First-principles data

HSE predicts that a 2D sheet of Bi₂Pb₂S₅ (two layers, parallel, S over Bi) has a theoretical smallest direct gap of 1.359 eV. DFT-LDA predicts that a 2D sheet of In₂SeS (two layers, turned 180°, S over Se) has a theoretical smallest direct gap of 1.408 eV.